r²SCAN predicts that C36H30Se6 [P-1] (remark: doubtful: it includes the strain energy of another functional's geometry) has a formation energy of 0.03 eV per atom. r²SCAN predicts that Sc3Ru2Zn4 [C2/m] has a formation energy of -0.38 eV per atom. revTPSS predicts that Br6Cs3Sb [Fm-3m] has a formation energy of -1.44 eV per atom. SevenNet-0 (machine-learned potential) predicts that BaBi2O6 [C2/c] has a formation energy of -1.41 eV per atom. MS0 gives H5InMg [Immm] a formation energy of 0.07 eV per atom. r²SCAN gives BiCoO6Sr2 [I4/m] (remark: doubtful) a formation energy of -1.98 eV per atom. r²SCAN predicts that 2H-CGe has a formation energy of 0.32 eV per atom. TM predicts that InTiPt6 [P4/mmm] (remark: doubtful: it includes the strain energy of another functional's geometry) has a formation energy of -0.67 eV per atom.